DFT results

compound & space group & case & method & volume per atom [Å³ per atom] \\
\hline
ordered Sn$_{0.5}$Ge$_{0.5}$O$_2$ & P2/c, monoclinic & +2% (001) biaxial strain & PET-MAD-S 1.6 (machine-learned potential) & 10.7 \\